Calculated properties

pristine molybdenum (110) substrate, surface Mo atom (bonded to 10 Mo, and to C of the adsorbate; level with the adsorbate-free surface's top heavy atom; one of 3 alike) beside intact adsorbed Mo(C6H6)2, coverage 0.89 per nm² by PBEsol ΔSCF on r2SCAN+rVV10 geometries (remark: its lab check passed, but had no case like this; partly dissociated, with a bond stretched by over 18%) → core-level Mo 3d5/2 binding energy (from the Fermi level, calibrated to one measured line) 227.76 eV, core-level Mo 3d5/2 binding-energy shift (relative to the substrate's own line) -0.13 eV
bond-breaking step N<sub>2</sub>O* → N<sub>2</sub>* + oxygen adatom on ruthenium (0001) with a preadsorbed CH<sub>2</sub>CHCHCH<sub>2</sub> density of 2.0 nm⁻², 1.02 nm² cell by rev-vdW-DF2 (remark: this method missed its lab check on clean surfaces' barriers; the clean surface's value is doubtful) → energy of the transition state less that on the clean surface, both relative to the gas -0.10 eV
amorphous In-Ga mixed oxide with a molar In-to-Ga ratio of 1:1, O atom (bonded to 2 In and 1 Ga; 2.87 Å from the defect) at an O vacancy (charge +2; the missing O was bonded to 2 In and 1 Ga; nearest metals In at 2.3 Å, In at 2.4 Å, Ga at 3.3 Å, In at 3.4 Å and In at 3.6 Å) by r2SCAN meta-GGA (remark: such values missed their lab check; a learned potential made the glass) → quadrupole coupling C_Q of ¹⁷O 6.49 MHz, field-gradient asymmetry η 0.44
tetragonal polymorph of Hf<sub>0.5</sub>Zr<sub>0.5</sub>O<sub>2</sub> (P42/nmc) with 6.25% of its cation sites taken by Sr and 6.25% by W, stress-free, one quasi-random Hf14Zr14Sr2W2O64 cell by HSE06 hybrid DFT (remark: not checked against measurements; the tetragonal cell is distorted, and is tetragonal only on average) → shortest edge of the pseudocubic cell 5.089 Å, middle edge of the pseudocubic cell 5.115 Å, longest edge of the pseudocubic cell 5.338 Å
formation of Ti(CH<sub>2</sub>)Cl<sub>3</sub> and OH from Ti(CH<sub>3</sub>)Cl<sub>3</sub> and a free O atom via gas-phase abstraction by ωB97X-D3(BJ) → reaction entropy at 298 K and 1 bar 49.3 J/(mol K), zero-point contribution to the reaction enthalpy -12.1 kJ/mol
SiCl<sub>4</sub>* → SiCl<sub>3</sub>* + Cl* on I-precovered, Si-terminated Mo<sub>3</sub>Si(110) (5.9 I/nm²), 1.35 nm² cell by rev-vdW-DF2 (remark: this method missed its lab check on clean surfaces' barriers; the layer rearranges into a higher form than its reference, and a lower one may exist; DFT didn't follow the whole path; the clean surface's value is doubtful) → energy of the transition state less that on the clean surface, both relative to the gas 2.47 eV
Al<sub>7</sub>BN<sub>8</sub> in #8, carbon substitutional on nitrogen, an ordered alloy, on the 2a site with 1 B + 3 Al neighbours at a mean 1.83 Å by DD-RSH-CAM → distance from the C atom to its nearest neighbour, N (charge +5) 1.16 Å, displacement of the C atom from the lattice site (charge +5) 2.51 Å
exchange reaction SiHI<sub>2</sub>CH<sub>2</sub>CH<sub>3</sub>(g) + Zn(C<sub>2</sub>H<sub>5</sub>)<sub>2</sub>(g) → SiI<sub>2</sub>(CH<sub>2</sub>CH<sub>3</sub>)<sub>2</sub>(g) + ZnH(C<sub>2</sub>H<sub>5</sub>)(g) by ωB97X-D3(BJ) → Si-H distance (reacting bond in the first reactant) 1.48 Å, Si-H Mayer bond order (reacting bond in the first reactant) 0.95, Hirshfeld charge on the Si in the first reactant 0.27 e, Zn-C distance (reacting bond in the second reactant) 1.96 Å, Zn-C Mayer bond order (reacting bond in the second reactant) 0.97, Hirshfeld charge on the Zn in the second reactant 0.48 e
otherwise H-covered Si(110), reaction CH3* + H* → CH4(g) (recombinative desorption) at two top atoms that face each other across a trough (Si-CH3 and Si-H), 1.25 nm² cell by RPBE//r2SCAN+rVV10 (remark: not checked against measurements) → reaction energy (to the separated products) 1.48 eV, reaction energy (to the adsorbed products, before desorption) 1.53 eV, desorption energy of the gaseous product -0.05 eV
Al(C<sub>2</sub>H<sub>5</sub>)<sub>2</sub>F on the Al-terminated (100) surface of NiAl by optB88-vdW//rev-vdW-DF2 (remark: the same calculation in rev-vdW-DF2 missed its lab check; some starts fell apart, so it may be short-lived) → adsorption energy (negative if bound) -2.16 eV, formation energy (against Al(s), CH4(g), HF(g) and H2(g)) -0.90 eV
Rh growth on Rh(100) by thermal ALD with alternating pulses of Rh(Cp)(COD) and NH<sub>3</sub>, doses: 10 Pa for 2 s then 100 Pa for 10 s, with 5 s purges, cod: 1,5-cyclooctadiene by a mean-field microkinetic model on RPBE//rev-vdW-DF2 (worse than guessing on published processes) (remark: this model missed its lab check; the model has no sink for the precursor's carbon, so any that stays limits growth; saturation is unsure, as dense layers rebuild the surface; no growth of Rh; that may be false, as this functional puts deposition too far uphill) → net Rh growth per cycle (100 °C) 0.00 atoms/nm², net Rh growth per cycle (200 °C) 0.00 atoms/nm², net Rh growth per cycle (300 °C) 0.00 atoms/nm², net Rh growth per cycle (400 °C) 0.00 atoms/nm²
H-covered Ge(100)-p(2×1) with all dimers doubly occupied (one H per dimer Ge), Cl atom (bonded to Hf; one of 4 alike) of intact adsorbed HfCl4, coverage 0.78 per nm² by PBEsol ΔSCF on r2SCAN+rVV10 geometries (remark: not checked against measurements) → core-level Cl 2p3/2 binding-energy shift (relative to Cl bonded to Hf in gaseous HfCl4) -1.89 eV
amorphous In-Ga mixed oxide with a molar In-to-Ga ratio of 2:1, In atom (bonded to 5 O; to 6 O without the defect; 2.97 Å from the defect) at interstitial H (charge +1; as a hydroxyl; nearest metals In at 2.4 Å, In at 2.4 Å, In at 3.0 Å, Ga at 3.1 Å and Ga at 3.1 Å) by HSE06 on r2SCAN geometries (remark: such values missed their lab check, which had only other elements; a learned potential made the glass; the sign means little, as η is near 1) → quadrupole coupling C_Q of ¹¹⁵In -366 MHz
amorphous Ga-Zn mixed oxide with a molar Ga-to-Zn ratio of 1:1, O atom (bonded to 2 Ga and 1 Zn; 3.01 Å from the defect) at interstitial H (charge -1; as a hydroxyl; nearest metals Zn at 2.5 Å, Ga at 2.5 Å, Zn at 2.5 Å, Ga at 2.6 Å and Ga at 3.0 Å) by HSE06 on r2SCAN geometries (remark: such values missed their lab check; a learned potential made the glass; metals trap two of the electrons; includes a lasting rearrangement of the glass) → quadrupole coupling C_Q of ¹⁷O 6.22 MHz
amorphous SiO<sub>2</sub> with a surface OH density of 4.1 nm⁻², band of the bend of OH bonded to Si (mixed with the motion of the slab's own bonds; the lower in wavenumber of 2 such; one mode per cell) at the reacting site before the step O-H* + Si2Cl6 → O-Si(SiCl3)Cl2* + HCl (SiCl3 = trichlorosilyl), 1.5 nm² cell by DFT (PBEsol) (remark: such values missed their lab check in r2SCAN+rVV10; one small patch, and a learned potential made the glass; less sure, as it couples to atoms that were held) → harmonic wavenumber 812 cm-1
reaction CH<sub>3</sub>CH<sub>2</sub>CH<sub>2</sub>* → CH<sub>3</sub>CHCH<sub>2</sub>* + H* on Al-terminated D023-ZrAl<sub>3</sub>(110) by harmonic transition-state theory on RPBE//rev-vdW-DF2 → log10 of the forward rate constant in s⁻¹ (200 °C) 1.7, log10 of the forward rate constant in s⁻¹ (300 °C) 3.6, log10 of the forward rate constant in s⁻¹ (400 °C) 5.0, log10 of the backward rate constant in s⁻¹ (300 °C, per site at unit coverages) 5.0